{"compound": "dissociation of adsorbed CH2C(C)OH into adsorbed CHC(C)OH and H on Ir(211)", "method": "RPBE//rev-vdW-DF2", "E_a from the adsorbed reactant [eV]": 0.03}
{"compound": "reaction NiCl* → Ni* + Cl* on Ni-terminated δ-Ni2Si(100) (axes b < a < c)", "method": "RPBE//rev-vdW-DF2", "E_a from the adsorbed reactant [eV]": 0.21}
{"compound": "dissociation of adsorbed CH3CH2C into adsorbed CH3CHC and H on Ru(10-15)", "method": "optB88-vdW//rev-vdW-DF2", "remark": "the same calculation in rev-vdW-DF2 missed its lab check", "E_a from the adsorbed reactant [eV]": 0.40}
{"compound": "dissociation of adsorbed CH3CH(CH3)NC(CH3)NC(CH2)CH2 into adsorbed CH3CH(CH2)NC(CH3)NC(CH2)CH2 and H on Cu(111)", "method": "RPBE//rev-vdW-DF2", "E_a from the adsorbed reactant [eV]": 1.55}
{"compound": "the reaction SiH3Cl* → SiH3* + Cl* on Co/Si-terminated CoSi2(110)", "method": "optB88-vdW//rev-vdW-DF2", "remark": "the same calculation in rev-vdW-DF2 missed its lab check; it probably has a faster way to split", "E_a from the adsorbed reactant [eV]": 0.56, "TS energy vs. gas-phase reactant [eV]": 0.07}
{"compound": "reaction Mo((CH3)3CN)2(N(CH3)2)* → Mo((CH3)3CN)(N(CH3)2)* + (CH3)3CN* on Mo(111)", "method": "rev-vdW-DF2", "remark": "this method missed its lab check", "E_a from the adsorbed reactant [eV]": 0.32}
{"compound": "surface reaction CHCCH(ads) → CHC(ads) + CH(ads) on Ni/Si-terminated NiSi(111) with preadsorbed Si at a coverage of 10.4 nm⁻²", "system": "supercell area of 1.16 nm²", "method": "RPBE//rev-vdW-DF2", "remark": "the surface itself rearranges", "E_a from the adsorbed reactant [eV]": 2.13, "reverse barrier height, E_b,rev, from products at infinite separation on the surface [eV]": 2.22, "ΔE_a,app (covered − clean), with gas-phase reference states [eV]": 0.32}
{"compound": "the reaction SiCl2I* → SiCl2* + I* on Si-terminated MnP-type RhSi(011) (axes b < a < c)", "method": "RPBE//rev-vdW-DF2", "E_a from the adsorbed reactant [eV]": 0.03}
{"compound": "reaction CHNH* → CNH* + H* on Si-terminated ZrSi2(021) (axes c < a < b)", "method": "RPBE//rev-vdW-DF2", "E_a from the adsorbed reactant [eV]": 1.18}
{"compound": "surface decomposition of SiHBr* to SiBr* + H* on the Si termination of tetragonal-phase MoSi2(112)", "method": "RPBE//rev-vdW-DF2", "remark": "the barrier may be too low, as DFT didn't follow the whole path", "E_a from the adsorbed reactant [eV]": 0.61}
{"compound": "dissociation of adsorbed CH2NH into adsorbed CHNH and H on Si/Ti-terminated C54 TiSi2(131) (a < b < c setting)", "method": "r2SCAN+rVV10//rev-vdW-DF2", "remark": "the same calculation in rev-vdW-DF2 missed its lab check", "E_a from the adsorbed reactant [eV]": 0.68, "TS energy vs. gas-phase reactant [eV]": -1.77}
{"compound": "the reaction TiBr2* → TiBr* + Br* on Al-terminated Al3Ti(110)", "method": "optB88-vdW//rev-vdW-DF2", "remark": "the same calculation in rev-vdW-DF2 missed its lab check; the program warned about an electronic state", "E_a from the adsorbed reactant [eV]": 0.72}
{"compound": "reaction Mo((CH3)3CNH)((CH3)3CN)(NH)* → Mo((CH3)3CN)(NH)* + (CH3)3CNH* on Mo/N-terminated β-Mo2N(001)", "method": "optB88-vdW//rev-vdW-DF2", "remark": "the same calculation in rev-vdW-DF2 missed its lab check; the program warned about an electronic state", "E_a from the adsorbed reactant [eV]": 0.57}
{"compound": "Rh(acac)2 → Rh(acac) + acac (all species adsorbed on Rh(111))", "system": "acac: acetylacetonate", "method": "RPBE//rev-vdW-DF2", "remark": "DFT didn't follow the whole path", "E_a from the adsorbed reactant [eV]": 0.79}
{"compound": "Ti(NH3)Br4(a) → Ti(NH3)Br3(a) + Br(a) on TiN(100)-N/Ti", "method": "optB88-vdW//rev-vdW-DF2", "remark": "the same calculation in rev-vdW-DF2 missed its lab check", "E_a from the adsorbed reactant [eV]": 0.73}
{"compound": "the reaction SiBrN(CH3)2* → N(CH3)2* + SiBr* on Si-terminated TiSi(210) (axes b < c < a)", "method": "rev-vdW-DF2", "remark": "this method missed its lab check", "E_a from the adsorbed reactant [eV]": 0.89}